First-principles data

SOGGA11 run on ordered YTaGe0.5Si0.5 (No. 99) finished: calculated E_gap = 0.00 eV
r2SCAN run on Rb6OTe2 (No. 164) finished: density = 3.873 g/cm3, nearest-neighbor distance averaged over all atoms = 2.957 Å, a-axis length = 7.880 Å, lattice parameter c = 6.251 Å, mean shortest distance from Rb to any other atom = 2.728 Å
HSE06 run on V2Pt3Zn (No. 123) finished: electronic density of states near the Fermi level (within about 0.2 eV) = 0.373 states/eV per atom, Voigt–Reuss–Hill shear modulus = 124.2 GPa, modulus of elasticity (Hill average) = 317.4 GPa, single-crystal elastic constant C11 = 503.5 GPa, single-crystal elastic constant C12 = 80.67 GPa, single-crystal elastic constant C13 = 153.7 GPa
PET-MAD-S 1.6 (machine-learned potential) run on SrAgIn2Ge (No. 107) (remark: without LO-TO splitting) finished: highest phonon wavenumber at q = 0 (without LO–TO splitting) = 200 cm⁻¹